We ran HSE06-D3(BJ)//r2SCAN+rVV10 on the ligand transfer F* + NbCl5 → Cl* + NbFCl4, which hands Cl to a top Zn atom (originally bonded to 5 F) on ZnF2 (110) (surface unit cell of 1.65 nm²) (remark: r2SCAN+rVV10 missed its lab check on barriers; a higher saddle may lie on the way; a lower path may exist; a more strongly bound state lies off this path; the product has a lower form; the saddle may be that of another motion) and found that its largest cumulative energy rise from any state to a later one on the reaction and desorption pathway is 1.70 eV.
When outward diffusion of S at the ferromagnetic Ni(100) surface (1.8 S atoms/nm², from its most stable site 2.15 to 4.3 Å deep to that on the surface) is calculated with BEEF-vdW on rescaled rev-vdW-DF2 geometries (remark: not checked against measurements; a host atom moved far off its site; the saddle leads to a state with a displaced host atom), the overall activation barrier E_a (not ZPE-corrected) is 0.00 eV.
When the reaction N-H* + N-Al(NH2)2* → (N)2Al(NH2)* + NH3 (condensation; following N-H* + AlMe3 → N-AlMe2* + CH4 and then N-AlMe2* + NH3 → N-AlMe(NH2)* + CH4 and then N-AlMe(NH2)* + NH3 → N-Al(NH2)2* + CH4; the grafted Al is bonded to one N and two NH2 of the surface) on β-Si3N4(0001) with 6.0 NH2 and 6.0 NH per nm² (1.50 nm² cell) is calculated with RPBE//r2SCAN+rVV10 (remark: not checked against measurements; the path ends above the lowest product, and the step's own rise may be far lower), the overall barrier E_b (biggest climb from any state to a downstream state, up to and including desorption) is 0.65 eV.
We ran BEEF-vdW on rescaled rev-vdW-DF2 geometries on inward hopping of O atoms at the stepped (211) facet of Rh (5.6 O/nm² adlayer (4/cell), weakest-bound atom, subsurface ≤ 2.15 Å deep → 2.15–4.3 Å deep, most stable site of each range, rest on the surface) (remark: not checked against measurements) and found that its overall activation barrier E_a (not ZPE-corrected) is 1.74 eV.
We ran RPBE//r2SCAN+rVV10 on the reaction SiH2Cl* + H* → SiH2* + HCl(g) (elimination from an adsorbed fragment; the group's Cl leaves with the other site's H) at neighbouring atoms of two dimers in one row (Ge-SiH2Cl and Ge-H) on otherwise H-saturated Ge(001)(2×1) (surface cell area 2.56 nm²) (remark: not checked against measurements; the path ends above the lowest product, and the step's own rise may be far lower; the path's product lies well above the lowest) and found that its max(E_j − E_i) over all states i and later states j of the reaction path, including the desorbed state is 2.49 eV.
When migration of the H atom deeper into W at its (100) surface (1.2 H/nm², most stable surface site → most stable subsurface site within the top 2.15 Å) is calculated with r2SCAN+rVV10 on rescaled rev-vdW-DF2 geometries (remark: the same calculation in rev-vdW-DF2 missed its lab check), the overall activation barrier E_a (not ZPE-corrected) is 1.74 eV.
When inward diffusion of F at the Al-terminated θ-CuAl2(001) surface (the most weakly bound atom of an adsorbed layer of 9.6 F atoms/nm² (7 per cell), with the others left on the surface, from its most stable site up to 2.15 Å deep to that 2.15 to 5 Å deep) is calculated with r2SCAN+rVV10 on rescaled rev-vdW-DF2 geometries (remark: not checked against measurements; the layer reconstructs the surface, and other reconstructions may be lower; a whole plane shifted sideways, so it may depend on the slab's size; metastable, as a structure with a displaced host atom lies lower; a lower minimum on the outer side makes the barrier from there higher; the saddle leads to a state with a displaced host atom), the overall activation barrier E_a (not ZPE-corrected) is 0.75 eV.
We ran rev-vdW-DF2 on outward diffusion of B at the Si-terminated tetragonal WSi2(112) surface (1.2 B atoms/nm², from its most stable site 2.15 to 4.3 Å deep to that up to 2.15 Å deep) (remark: not checked against measurements; a lower route may have been missed; the saddle leads to a state with a displaced host atom) and found that its overall activation barrier E_a (not ZPE-corrected) is 0.95 eV, its ZPE-corrected barrier minus uncorrected barrier is -0.03 eV and its attempt frequency at 300 °C is 8.1e+12 s⁻¹.
We ran rev-vdW-DF2 on inward diffusive transport of F at the mixed Ni–Si termination of NiSi(111) (axis order b < a < c, weakest-bound atom of the adsorbed F layer, 10.4 nm⁻² or 8 per cell, with the others on the surface, most stable surface site to most stable site (depth ≤ 2.15 Å)) (remark: not checked against measurements; metastable, as a structure with a displaced host atom lies lower; the saddle leads to a state with another adatom moved) and found that its overall activation barrier E_a (not ZPE-corrected) is 3.26 eV and its ZPE-corrected barrier minus uncorrected barrier is -0.02 eV.
We ran r2SCAN+rVV10 on the etch step (*O)3SiCl + HF(g) + H2O(g) → (*O)2SiClF + *OH + H2O(g) (HF breaking the Si-O back bond, with H2O as the proton's relay) on α-cristobalite SiO2(101) with 4.9 Cl per nm² (1.63 nm² cell) (remark: this method missed its lab check on barriers; a better way to the gas may need less) and found that its max(E_later − E_earlier) over all pairs of states on the reaction pathway, desorption included is 1.37 eV.
We ran RPBE on rescaled rev-vdW-DF2 geometries on outdiffusion of atomic fluorine at the aluminum/ruthenium-terminated RuAl(110) surface (least tightly bound of 4 adsorbed F per cell (5.3 per nm²), returning to its most stable surface site from its most stable site up to 2.15 Å below, with the others kept on the surface) (remark: not checked against measurements) and found that its overall activation barrier E_a (not ZPE-corrected) is 0.01 eV.
When the ligand transfer F* + Al(CH3)3 → CH3* + AlF(CH3)2, which hands CH3 to a top Al atom (originally bonded to 2 O and 2 F; already with 1 CH3 in place of as many F) on fluorinated α-Al2O3(0001), with 10.2 F per nm² (1.37 nm² cell) is calculated with HSE06-D3(BJ)//r2SCAN+rVV10 (remark: r2SCAN+rVV10 missed its lab check on barriers; a higher saddle may lie on the way; a lower path may exist; a more strongly bound state lies off this path; the ligand ends on another atom; the saddle may be that of another motion; the starting surface has a lower form), the largest cumulative energy rise from any state to a later one on the reaction and desorption pathway is 0.96 eV.
When the reaction OH* + phenol → OPh* + H2O (surface group's replacement) on wurtzite ZnO(0001) with a bridging hydroxyl coverage of 5.6 OH/nm² (surface cell area 1.08 nm²) is calculated with rev-vdW-DF2//r2SCAN+rVV10 (remark: not checked against measurements; no saddle was found; the barrier from the intact adsorbed state is unknown; the polar slab has an unscreened field; the product isn't quite the equation's), the max(E_j − E_i) over all states i and later states j of the reaction path, including the desorbed state is 1.27 eV.
We ran RPBE//r2SCAN+rVV10 on the ligand transfer F* + HBr → Br* + HF, which hands Br to a top Zr atom (originally bonded to 6 F) on β-ZrF4 (100) surface (surface unit cell of 1.54 nm²) (remark: r2SCAN+rVV10 missed its lab check on barriers; a barrierless path may exist; a more strongly bound state lies off this path) and found that its largest cumulative energy rise from any state to a later one on the reaction and desorption pathway is 0.57 eV.
We ran BEEF-vdW on rescaled rev-vdW-DF2 geometries on O out-diffusion at the Mo/Si-terminated tetragonal MoSi2(110) surface (5.6 O/nm² adlayer (3/cell), weakest-bound atom, 2.15–4.3 Å deep → subsurface ≤ 2.15 Å deep, most stable site of each range, rest on the surface) (remark: not checked against measurements) and found that its overall activation barrier E_a (not ZPE-corrected) is 0.79 eV.
When H diffusing inward at the Al-terminated γ-TiAl(110) surface (indices of the four-atom cell, the most weakly bound atom of an adsorbed layer of 10.2 H atoms/nm² (7 per cell), with the others left on the surface, from its most stable site on the surface to that up to 2.15 Å deep) is calculated with BEEF-vdW on rescaled rev-vdW-DF2 geometries (remark: not checked against measurements), the overall activation barrier E_a (not ZPE-corrected) is 1.18 eV.
We ran BEEF-vdW on rescaled rev-vdW-DF2 geometries on F out-diffusion at Si-terminated PtSi(011) (cell axes with b < a < c, 1.3 F/nm², from the most stable site within the top 2.37 Å out to the most stable site on the surface) (remark: not checked against measurements; the saddle leads to a state with a displaced host atom) and found that its overall activation barrier E_a (not ZPE-corrected) is 1.18 eV.
When the etch step (*Si)GeH2Cl + H(g) → *Si• + GeH3Cl(g) (H• breaking the last Ge-Si back bond, from the Ge side) on Si(111) with a monolayer of H (one on each outermost Si atom) (1.15 nm² supercell) is calculated with HSE06-D3(BJ)//r2SCAN+rVV10 with a ωB97M-V cluster correction (remark: r2SCAN+rVV10 missed its lab check on barriers; for an etchant aimed at that atom, though a free one may go elsewhere; no saddle was found; semilocal DFT tends to lower or remove radicals' barriers), the max(E_later − E_earlier) over all pairs of states on the reaction pathway, desorption included is 0.29 eV.
When the reaction Cl(g) + H* → HCl(g) (abstraction by a radical) at a surface Ge atom on H-terminated Ge(001)-(2×1) (surface cell area 2.56 nm²) is calculated with HSE06-D3(BJ)//r2SCAN+rVV10 with a ωB97M-V cluster correction (remark: r2SCAN+rVV10 missed its lab check on barriers; no saddle was found; the barrier from the intact adsorbed state is unknown; the path is probably at a poor site), the max(E_j − E_i) over all states i and later states j of the reaction path, including the desorbed state is 0.21 eV.
We ran HSE06-D3(BJ)//r2SCAN+rVV10 on the ligand transfer F* + SiCl4 → Cl* + SiFCl3, which hands Cl to the added Ga atom (originally bonded to 6 F) on GaF3(01-12) with one added GaF3 unit (surface unit cell of 2.01 nm²) (remark: r2SCAN+rVV10 missed its lab check on barriers; includes a rearrangement after desorption; the barrier may be largely the molecule's release from another site) and found that its largest cumulative energy rise from any state to a later one on the reaction and desorption pathway is 0.73 eV.
When the reaction O-H* + ZrCp(NMe2)3 → O-Zr(C5H5)(NMe2)2* + HNMe2 (first ligand exchange) on hydroxylated monoclinic ZrO2(-111), with 2.3 terminal OH, 2.3 bridging OH and 2.3 H2O per nm² (1.33 nm² cell) is calculated with RPBE//r2SCAN+rVV10 (remark: r2SCAN+rVV10 missed its lab check on barriers; a lower path may exist; includes a rearrangement after desorption), the max(E_j − E_i) over all states i and later states j of the reaction path, including the desorbed state is 1.01 eV.
When outward diffusion of B at the Si/Ti-terminated C54-TiSi2(131) surface (axes a < b < c, 1.4 B atoms/nm², from its most stable site 2.15 to 4.3 Å deep to that up to 2.15 Å deep) is calculated with BEEF-vdW on rescaled rev-vdW-DF2 geometries (remark: not checked against measurements; the saddle leads to a state with a displaced host atom), the overall activation barrier E_a (not ZPE-corrected) is 0.60 eV.
When the reaction OH* + HCOOH → O2CH* + H2O (surface group's replacement) on amorphous InGaZnO4 with a surface OH density of 6.9 nm⁻² (1.16 nm² surface cell) is calculated with rev-vdW-DF2//r2SCAN+rVV10 (remark: not checked against measurements; no saddle was found; one patch of a glass that a learned potential made; the barrier from the intact adsorbed state is unknown), the overall barrier E_b (biggest climb from any state to a downstream state, up to and including desorption) is 0.64 eV.
When the ligand transfer F* + Ga(CH3)3 → CH3* + GaF(CH3)2, which hands CH3 to a top Mg atom (originally bonded to 5 F) on MgF2 (110) (surface unit cell of 1.58 nm²) is calculated with r2SCAN+rVV10 (remark: this method missed its lab check on barriers; a higher saddle may lie on the way; a lower path may exist; no saddle was found; the ligand ends on another atom), the largest cumulative energy rise from any state to a later one on the reaction and desorption pathway is 2.70 eV.